Calculated properties

According to r2SCAN, Bi$_{2}$SnZn (I$\bar{4}$2d) (uniaxial strain ε = -0.75% along [001]) has a volume per atom of 34.6 Å³ per atom.
At the PET-OMat-S (machine-learned potential) level, Mg2LaZn3 (P6/mmm) (remark: without LO-TO splitting) shows a highest Γ-point phonon frequency of 278 1/cm.
At the LAK level, CInV$_{2}$ (P6$_{3}$/mmc) (remark: doubtful: it includes the strain energy of another functional's geometry) shows a heat of formation of -0.37 eV atom⁻¹.
At the MS-B86bl level, CaGaP (P4/nmm) shows a volume per atom of 24.0 Å³ per atom.